Computed values

bare bixbyite In2O3(111), O atom (bonded to Mo) of intact adsorbed MoO2Cl2, coverage 0.56 per nm² | HSE06 ΔSCF on r2SCAN+rVV10 geometries (remark: its lab check passed, but had no case like this; at best metastable, as a reacted form is lower; less sure, as electrons probably drifted into a level that the hole pulls down) | EB(O 1s) (adsorbate-free surface E_vac = 0, calibrated to one experimental line) 536.73 eV | ΔBE(O 1s) vs. the substrate peak 1.82 eV
aminated monoclinic HfO2(001) (bridging NH2: 3.8 nm⁻², bridging OH: 3.8 nm⁻²), surface O atom (bonded to H and 2 Hf; donating an H bond to F; 0.4 Å below the adsorbate-free surface's top heavy atom) beside reacted MoF6 (split into F5Mo (on O) and F (on Hf)), 0.95 nm⁻² coverage | HSE06 ΔSCF on r2SCAN+rVV10 geometries (remark: its lab check passed, but had no case like this; the surface is metastable, as it has a lower form; other products may be lower) | EB(O 1s) (adsorbate-free surface E_vac = 0, calibrated to one experimental line) 536.19 eV | ΔBE(O 1s) vs. the substrate peak 1.49 eV
amorphous Al2O3 layer between (001)-oriented TaN electrodes, O atom (bonded to 4 Al at 1.87 to 2.10 Å; 5.4 Å into the amorphous Al2O3 from the electrode's outer plane) in a stack | r2SCAN ΔSCF (remark: atoms' shifts narrowly missed their lab check; one small model of the interface; the stack has a lower, rebuilt form; the oxide's binding energies are probably too high) | O 1s core-electron binding energy (CEBE) from the Fermi level, with one-line calibration to experiment 532.67 eV
α-cristobalite SiO2(101) surface with 4.9 single silanol groups per nm², surface O atom (bonded to Si, and to Ti of the adsorbate; 0.3 Å below the adsorbate-free surface's top heavy atom) beside the adsorbed product of the step O-SiMe3* + Ti(OiPr)4 → O-Ti(OiPr)3* + SiMe3(OiPr) (earlier: SiMe3(NMe2) binds at O-H and loses NMe2 as HNMe2), 0.61 nm⁻² coverage | r2SCAN ΔSCF on r2SCAN+rVV10 geometries (remark: its lab check passed, but had no case like this; the product may have lower forms) | EB(O 1s) (adsorbate-free surface E_vac = 0, calibrated to one experimental line) 536.90 eV | ΔBE(O 1s) vs. the substrate peak -1.07 eV | initial-state term of ΔEB(O 1s) relative to the substrate line -0.22 eV | O 1s final-state shift vs. the substrate line -0.85 eV
F-terminated Si(100)-(2×1) (one F per dimer atom), O atom (in CH2O2; bonded to H and C) of reacted HCOOH (inserted into a surface Si-Si bond), 0.85 nm⁻² coverage | HSE06 ΔSCF on r2SCAN+rVV10 geometries (remark: other products may be lower) | EB(O 1s) (adsorbate-free surface E_vac = 0, calibrated to one experimental line) 539.36 eV
hydroxylated hexagonal La2O3(0001), with 10.0 OH per nm², surface O atom (bonded to 3 La, and to Zr of the adsorbate; 0.3 Å below the adsorbate-free surface's top heavy atom) beside the adsorbed product of the step O-Zr(NEtMe)3* + H2O → O-Zr(NEtMe)2(OH)* + HNEtMe (earlier: Zr(NEtMe)4 binds at O-H and loses NEtMe as HNEtMe), coverage 0.83 per nm² | r2SCAN ΔSCF on r2SCAN+rVV10 geometries (remark: its lab check passed, but had no case like this; one of several forms of this termination; the surface is metastable, as it has a lower form; the product may have lower forms; a little less sure, as it converged slowly) | EB(O 1s) (adsorbate-free surface E_vac = 0, calibrated to one experimental line) 533.16 eV
MgO(100) (clean surface), surface O atom (bonded to 5 Mg, and to W of the adsorbate; 0.3 Å above the adsorbate-free surface's top heavy atom) beside the adsorbed product of the step WF6 → WF5* + F*, 0.71 nm⁻² coverage | r2SCAN ΔSCF on r2SCAN+rVV10 geometries (remark: its lab check passed, but had no case like this; the product may have lower forms) | EB(O 1s) (adsorbate-free surface E_vac = 0, calibrated to one experimental line) 534.32 eV | ΔBE(O 1s) vs. the substrate peak 0.45 eV | initial-state term of ΔEB(O 1s) relative to the substrate line 0.74 eV | O 1s final-state shift vs. the substrate line -0.29 eV
Si0.5Ge0.5(100)-(2×1), with one Cl on each dimer atom, O atom (bonded to Si and Ge of the surface) of reacted RuO4 (split into O2Ru (on Ge and Si), O (on Ge and Si) and O (on Si)), coverage 0.82 per nm² | PBEsol ΔSCF on r2SCAN+rVV10 geometries (remark: its lab check passed, but had no case like this; one random arrangement of the alloy; other products may be lower) | EB(O 1s) (adsorbate-free surface E_vac = 0, calibrated to one experimental line) 536.55 eV
metal–insulator–metal stack of o-Hf0.5Zr0.5O2 with W(001) as both electrodes, O atom (bonded to 1 Hf at 2.04 Å and 2 Zr at 2.15 to 2.16 Å; 3.3 Å from the defect's centre; 3.6 Å into the orthorhombic Hf0.5Zr0.5O2 from the electrode's outer plane that the polarization points towards) at an O vacancy (2.0 Å into the orthorhombic Hf0.5Zr0.5O2 from the electrode's outer plane that the polarization points towards) in a stack | r2SCAN ΔSCF (remark: atoms' shifts narrowly missed their lab check; one small model of the interface; the oxide's binding energies are probably too high) | O 1s core-electron binding energy (CEBE) from the Fermi level, with one-line calibration to experiment 530.78 eV
hydroxylated α-Al2O3(0001), with 15.3 bridging OH per nm², surface O atom (bonded to H and 2 Al, and to Hf of the adsorbate; donating 2 H bonds to O; level with the adsorbate-free surface's top heavy atom; one of 2 alike) beside the adsorbed product of the step O-H* + Hf(NEtMe)4 → O-Hf(NEtMe)3* + HNEtMe, coverage 0.73 per nm² | PBEsol ΔSCF on r2SCAN+rVV10 geometries (remark: its lab check passed, but had no case like this; the product may have lower forms) | EB(O 1s) (adsorbate-free surface E_vac = 0, calibrated to one experimental line) 535.67 eV | ΔBE(O 1s) vs. the substrate peak 1.33 eV
hydroxylated wurtzite ZnO(0001) surface with 5.6 OH per nm² in bridge sites, surface O atom (bonded to Zn, and to Sn of the adsorbate; 0.5 Å above the adsorbate-free surface's top heavy atom) beside the adsorbed product of the step O-H* + SnBr4 → O-SnBr3* + HBr, 0.92 nm⁻² coverage | PBEsol ΔSCF on r2SCAN+rVV10 geometries (remark: its lab check passed, but had no case like this; the slab has an unscreened polarization field; the slab's own field lowers the top's lines by roughly 0.2 eV against the substrate's; the product may have lower forms) | EB(O 1s) (adsorbate-free surface E_vac = 0, calibrated to one experimental line) 532.76 eV | ΔBE(O 1s) vs. the substrate peak -0.76 eV
clean Pd(111), O atom (bonded to H and C, and to Pd of the surface) of intact adsorbed EtOH, 0.95 nm⁻² coverage | PBEsol ΔSCF on r2SCAN+rVV10 geometries | EB(O 1s) (EF = 0, calibrated to one experimental line) 532.28 eV
anatase TiO2(001) hydroxylated to 4.7 terminal OH groups/nm², O atom (in Br2HOTi; bonded to H and Ti, and to Ti of the surface) of the adsorbed product of the step O-TiBr3* + H2O → O-TiBr2(OH)* + HBr (earlier: TiBr4 binds at O-H and loses Br as HBr), 0.78 nm⁻² coverage | HSE06 ΔSCF on r2SCAN+rVV10 geometries (remark: its lab check passed, but had no case like this; the real surface's full reconstruction is left out; the product may have lower forms) | EB(O 1s) (adsorbate-free surface E_vac = 0, calibrated to one experimental line) 537.39 eV | ΔBE(O 1s) vs. the substrate peak 1.63 eV
hydroxylated β-Ga2O3(010) (5.8 terminal OH/nm², 5.8 bridging OH/nm²), surface O atom (bonded to 2 Ga, and to Zr of the adsorbate; 1.6 Å below the adsorbate-free surface's top heavy atom) beside the adsorbed product of the step O-H* + Zr(NMe2)4 → O-Zr(NMe2)3* + HNMe2, 0.73 nm⁻² coverage | r2SCAN ΔSCF on r2SCAN+rVV10 geometries (remark: its lab check passed, but had no case like this; the product may have lower forms) | EB(O 1s) (adsorbate-free surface E_vac = 0, calibrated to one experimental line) 535.02 eV | ΔBE(O 1s) vs. the substrate peak -0.72 eV | initial-state term of ΔEB(O 1s) relative to the substrate line -0.56 eV | O 1s final-state shift vs. the substrate line -0.16 eV
clean Ir(111), O atom (in C3NiO3; bonded to C; O-C 1.14 Å) of the adsorbed product of the step Ni(CO)4 → Ni(CO)3* + CO*, 0.98 nm⁻² coverage | r2SCAN ΔSCF on r2SCAN+rVV10 geometries (remark: its lab check passed, but had no case like this; the product may have lower forms; a charge-transfer final state, so the main line may lie higher) | EB(O 1s) (EF = 0, calibrated to one experimental line) 532.50 eV
a-Ta2O5 functionalized with OH at 4.7 groups/nm², O atom (in C3H8AlO2; bonded to C and Al; accepting an H bond from O) of the adsorbed product of the step O-AlMe(OiPr)* + H2O → O-Al(OH)(OiPr)* + CH4 (earlier: AlMe2(OiPr) monomer binds at O-H and loses Me as CH4), 0.79 nm⁻² coverage | r2SCAN ΔSCF on r2SCAN+rVV10 geometries (remark: its lab check passed, but had no case like this; one small patch, and a learned potential made the glass; the surface is metastable, as it has a lower form; the product may have lower forms) | EB(O 1s) (adsorbate-free surface E_vac = 0, calibrated to one experimental line) 535.72 eV | ΔBE(O 1s) vs. the substrate peak 0.49 eV | initial-state term of ΔEB(O 1s) relative to the substrate line -0.92 eV | O 1s final-state shift vs. the substrate line 1.41 eV
amorphous Si2N2O surface with NH2, OH and NH densities of 1.7, 3.4 and 3.4 nm⁻², respectively, surface O atom (bonded to H and Si, and to Ga of the adsorbate; donating an H bond to N; 0.9 Å below the adsorbate-free surface's top heavy atom) beside intact adsorbed GaMe3, 0.85 nm⁻² coverage | PBEsol ΔSCF on r2SCAN+rVV10 geometries (remark: its lab check passed, but had no case like this; one small patch, and a learned potential made the glass; the surface is metastable, as it has a lower form) | EB(O 1s) (adsorbate-free surface E_vac = 0, calibrated to one experimental line) 537.30 eV | ΔBE(O 1s) vs. the substrate peak 0.95 eV
amorphous Si3N4 with 4.3 NH2 and 4.3 NH per nm², O atom (in C11H20O2; bonded to H and C; donating an H bond to O) of reacted 2,2,6,6-tetramethyl-3,5-heptanedione (enol) (inserted into a surface Si-N bond), coverage 0.43 per nm² | r2SCAN ΔSCF on r2SCAN+rVV10 geometries (remark: its lab check passed, but had no case like this; one small patch, and a learned potential made the glass; the surface is metastable, as it has a lower form; other products may be lower) | EB(O 1s) (adsorbate-free surface E_vac = 0, calibrated to one experimental line) 536.79 eV
clean Pt(111), O atom (in CO; bonded to C) of reacted Mo(CO)6 (split into C5MoO5 (on Pt) and CO (on Pt)), 0.94 nm⁻² coverage | r2SCAN ΔSCF on r2SCAN+rVV10 geometries (remark: its lab check passed, but had no case like this; other products may be lower) | EB(O 1s) (EF = 0, calibrated to one experimental line) 532.55 eV
clean Mo(110), O atom (in C14H20HfO; bonded to C and Hf) of reacted Hf(MeCp)2Me(OMe) (rearranged), 0.65 nm⁻² coverage | r2SCAN ΔSCF on r2SCAN+rVV10 geometries (remark: its lab check passed, but had no case like this; other products may be lower) | EB(O 1s) (EF = 0, calibrated to one experimental line) 531.32 eV
pair of (001) TiN electrodes separated by amorphous HfO2 and amorphous SiO2 (stack enriched in O by 1.7 atoms/nm²), O atom (bonded to 3 Hf at 2.07 to 2.45 Å and 1 Ti at 2.10 Å; 3.3 Å from the defect's centre; 2.0 Å into the amorphous HfO2 from the electrode's outer plane) at interstitial H (4.0 Å into the amorphous HfO2 from the electrode's outer plane) in a stack | LAK ΔSCF on r2SCAN geometries (remark: atoms' shifts narrowly missed their lab check; one small model of the interface; the stack has a lower, rebuilt form; includes a wider rearrangement of the stack; the oxide's binding energies are probably too high) | O 1s core-electron binding energy (CEBE) from the Fermi level, with one-line calibration to experiment 531.06 eV
GaN(10-10) with one NH2 on each surface Ga atom and one H on each surface N atom, O atom (bonded to N of the surface) of reacted O3 (split into H2NO (with NH2 from the slab, with no bond to the surface) and O2 (on Ga)), 1.01 nm⁻² coverage | PBEsol ΔSCF on r2SCAN+rVV10 geometries (remark: its lab check passed, but had no case like this; other products may be lower; less sure, as electrons probably drifted into a level that the hole pulls down) | EB(O 1s) (adsorbate-free surface E_vac = 0, calibrated to one experimental line) 536.78 eV
Ge(100)-(2×1):H,OH with one of each on every dimer and all OH along the same edge of the row, surface O atom (bonded to H and Ge, and to Zn of the adsorbate; 0.1 Å below the adsorbate-free surface's top heavy atom) beside the adsorbed product of the step O-H* + ZnEt2 → O-ZnEt* + C2H6, 0.78 nm⁻² coverage | HSE06 ΔSCF on r2SCAN+rVV10 geometries (remark: its lab check passed, but had no case like this; the product may have lower forms) | EB(O 1s) (adsorbate-free surface E_vac = 0, calibrated to one experimental line) 536.57 eV